| Compound | System | Method | Remark | Result |
|---|---|---|---|---|
| H_i near the amorphous SiO2/amorphous InGaZnO4 interface, model 2 | depth of 0.2 Å in amorphous InGaZnO4 from interface 1, 1 O neighbor(s) in charge state +1, 1 In and 1 Zn neighbor(s) in charge state -1 | DFT-HSE06 | one site in one model | net spin magnetic moment in charge state +1 0.00 μ_B; H–O bond length, the shortest bond of the H atom, in charge state +1 0.977 Å; IAO partial charge on H (charge state +1) 0.41 e |
| Rh on W's site in free-standing monolayer 2H-WS2 | - | DFT-HSE06 | such sites, shapes and spins missed their lab check | total spin moment, charge state -2 1 μ_B; minimum Rh–S distance for defect charge -2 2.29 Å; Bader (QTAIM) charge of the Rh atom, q = -2 0.33 e |
| interstitial H atom near the interface of Al0.25Ga0.75N strained in-plane to GaN(0001) | 2.5 Å into the Al0.25Ga0.75N from interface 1, the Ga face, (0001), of GaN against Al0.25Ga0.75N, bonded to 1 Ga + 1 N at charge +1, bonded to 1 Al + 2 Ga at charge -1 | DFT-HSE06 | one site in one model | net spin magnetic moment in charge state 0 1 μ_B; IAO partial charge on H (charge state 0) 0.04 e; highest Hirshfeld atomic spin density, on H, q = 0 0.35 μ_B |
| N_S in freestanding 1L MoS2 (2H phase, biaxial strain ε = −2%) | - | DFT-HSE06 | such sites, shapes and spins missed their lab check | total spin moment, charge state +1 0.0 μ_B; minimum N–Mo distance for defect charge +1 1.95 Å; Bader (QTAIM) charge of the N atom, q = +1 -1.09 e; total spin moment, charge state 0 1 μ_B; minimum N–Mo distance for defect charge 0 1.98 Å; Bader (QTAIM) charge of the N atom, q = 0 -1.09 e |
| an O vacancy near the interface of amorphous HfO2 on amorphous In3GaZn2O8 | 2.9 Å into the amorphous In3GaZn2O8 from interface 1, at a site bonded to 2 Ga + 2 In | DFT-HSE06 | one site in one model | net spin magnetic moment in charge state 0 0.00 μ_B; shortest In-In distance across the vacancy in charge state 0 2.89 Å |
| oxygen vacancy near the Si4O5N2/Si(001) interface | layer: amorphous Si4O5N2, distance from interface 1: 0.6 Å, bonded atoms: 2 Si | DFT-HSE06 | one site in one model | net spin magnetic moment in charge state -1 1 μ_B; shortest Si-Si distance across the vacancy in charge state -1 4.41 Å; highest Hirshfeld atomic spin density, on Si, q = -1 0.63 μ_B |
| an adatom of Ti on free-standing monolayer 1T-ZrSe2 | - | DFT-HSE06 | such sites, shapes and spins missed their lab check | total spin moment, charge state +2 2 μ_B; minimum Ti–Se distance for defect charge +2 2.48 Å; Δz of Ti above the outermost atomic plane (q = +2) 1.09 Å; Bader (QTAIM) charge of the Ti atom, q = +2 1.39 e; total spin moment, charge state +1 3 μ_B; minimum Ti–Se distance for defect charge +1 2.46 Å |
| H interstitial at Si3N4/polar Al0.25Ga0.75N interfaces | 3.6 Å into the Al0.25Ga0.75N from interface 1, the metal face, (0001), of Al0.25Ga0.75N against Si3N4, bonded to 1 N at charge +1, bonded to 1 Al + 2 Ga at charge -1 | DFT-HSE06 | one site in one model; the H stays a proton, with its electrons on the stack's own atoms | net spin magnetic moment in charge state 0 1 μ_B; H–N bond length, the shortest bond of the H atom, in charge state 0 1.042 Å; IAO partial charge on H (charge state 0) 0.21 e; highest Hirshfeld atomic spin density, on Ga, q = 0 0.31 μ_B |
| one F atom on free-standing monolayer h-BN with a four-atom hole (one N and its three neighbours) whose 6 rim atoms are replaced by O | at the transition state for passing through | RPBE-D3(0) on r2SCAN+rVV10 geometries | - | net magnetic moment 1 μ_B |
| niobium atom replacing molybdenum in a free-standing 2H-MoSe2 monolayer | - | DFT-HSE06 | such sites, shapes and spins missed their lab check | total spin moment, charge state +1 0.0 μ_B; minimum Nb–Se distance for defect charge +1 2.54 Å; total spin moment, charge state 0 1 μ_B; minimum Nb–Se distance for defect charge 0 2.54 Å; Bader (QTAIM) charge of the Nb atom, q = 0 1.53 e; total spin moment, charge state -1 0.0 μ_B |
| single Co atom adsorbed on a suspended 2H-MoTe2 monolayer | - | DFT-HSE06 | the same atoms are lower as another defect; the spin is unsure; may be a broken-symmetry spin state; such sites, shapes and spins missed their lab check | total spin moment, charge state 0 3 μ_B; total spin moment, charge state -1 4 μ_B |
| O dangling bond (backed by one Si) near the interface of SiO2 on Si0.75Ge0.25(001) strained to Si | at a depth of 5.4 Å in amorphous SiO2 from interface 1 | DFT-HSE06 | one site in one model | net spin magnetic moment in charge state -1 0.00 μ_B; O–Si bond length, the shortest bond of the O atom, in charge state -1 1.532 Å; IAO partial charge on O (charge state -1) -1.06 e |
| near-interface trivalent silicon (two Si back bonds, one O back bond), ZrO2/SiO2 bilayer on Si(001) | 0.6 Å below the upper SiO2/Si(001) interface (interface 1), in the Si | DFT-HSE06 | one site in one model | net spin magnetic moment in charge state 0 1 μ_B; Si–O bond length, the shortest bond of the Si atom, in charge state 0 1.659 Å; IAO partial charge on Si (charge state 0) 0.52 e; highest Hirshfeld atomic spin density, on Si, q = 0 0.55 μ_B |
| V_O–H complex near the a-Al2O3/a-InGaZnO4 interface | at a depth of 1.4 Å in amorphous Al2O3 from interface 2 | DFT-HSE06 | one site in one model | net spin magnetic moment in charge state +1 0.00 μ_B; H–Al bond length, the shortest bond of the H atom, in charge state +1 1.668 Å; IAO partial charge on H (charge state +1) -0.27 e |
| single tungsten vacancy in a freestanding 2H-WSe2 monolayer at a biaxial tensile strain of 4% | - | DFT-HSE06 | such sites, shapes and spins missed their lab check | total spin moment, charge state 0 0.0 μ_B; total spin moment, charge state -1 1 μ_B |
| interstitial C near the interface of SiO2 on the polar faces of 4H-SiC | 0.9 Å into the amorphous SiO2 from interface 1, the Si face, (0001), of 4H-SiC against SiO2, bonded to 1 C + 1 O + 1 Si at charge +2, bonded to 1 C + 2 Si at charge -2 | DFT-HSE06 | one site in one model; the defect moves or rebonds away from this site | net spin magnetic moment in charge state 0 0.00 μ_B; d(C–C), shortest bond of the C atom, q = 0 1.231 Å; IAO partial charge on C (charge state 0) -0.35 e |
| Si dangling bond (backed by three Si) near the interface of HfO2/SiO2 on Si(001) (model 2) | d = 0.6 Å into Si, interface 4: lower Si(001)/SiO2 | DFT-HSE06 | one site in one model | net spin magnetic moment in charge state -1 0.00 μ_B; d(Si–Si), shortest bond of the Si atom, q = -1 2.371 Å; IAO partial charge on Si (charge state -1) -0.31 e |
| As_S in free-standing monolayer 1T-SnS2 | - | DFT-HSE06 | such sites, shapes and spins missed their lab check | total spin moment, charge state +2 1 μ_B; minimum As–S distance for defect charge +2 2.26 Å; Bader (QTAIM) charge of the As atom, q = +2 0.23 e; total spin moment, charge state +1 0.0 μ_B; minimum As–S distance for defect charge +1 2.28 Å; Bader (QTAIM) charge of the As atom, q = +1 0.08 e |
| V_O plus 2 N replacing 2 neighboring O, near the a-HfO2/a-InGa3Zn2O8 heterointerface | at a depth of 0.2 Å in amorphous HfO2 from interface 1 | DFT-HSE06 | one site in one model | net spin magnetic moment in charge state 0 0.00 μ_B |
| a Ge dangling bond (backed by two Ge and one O) with P in place of the Ge near the interface of SiO2 on Ge(001) | 0.6 Å into the Ge from interface 1 | DFT-HSE06 | one site in one model | net spin magnetic moment in charge state +2 0.00 μ_B; P–O bond length, the shortest bond of the P atom, in charge state +2 1.61 Å; IAO partial charge on P (charge state +2) 1.11 e |
| interstitial Co atom in a-SiC:H with 42% H | defect charge +1, energetically preferred site of each cell, arithmetic mean over cells | DFT-r2SCAN | the glass is a bond-switching model | total spin magnetic moment 1.3 μ_B |
| Ta_Zr in free-standing monolayer 1T-ZrS2 | - | DFT-HSE06 | such sites, shapes and spins missed their lab check | total spin moment, charge state +1 0.0 μ_B; minimum Ta–S distance for defect charge +1 2.45 Å; Bader (QTAIM) charge of the Ta atom, q = +1 2.32 e; total spin moment, charge state 0 1 μ_B; minimum Ta–S distance for defect charge 0 2.48 Å; Bader (QTAIM) charge of the Ta atom, q = 0 2.17 e |
| Si-site In in free-standing MoSi2N4 single layer | - | DFT-HSE06 | such sites, shapes and spins missed their lab check | total spin moment, charge state 0 1 μ_B; minimum In–N distance for defect charge 0 2.01 Å; Bader (QTAIM) charge of the In atom, q = 0 1.67 e; total spin moment, charge state -1 0.0 μ_B; minimum In–N distance for defect charge -1 2.02 Å; Bader (QTAIM) charge of the In atom, q = -1 1.67 e |
| an O vacancy with added Cl near the interface of amorphous Al2O3 on amorphous InGa3Zn2O8 | 0.3 Å into the amorphous InGa3Zn2O8 from interface 1 | DFT-HSE06 | one site in one model | net spin magnetic moment in charge state +1 0.00 μ_B; Cl–Zn bond length, the shortest bond of the Cl atom, in charge state +1 2.358 Å; IAO partial charge on Cl (charge state +1) -0.31 e |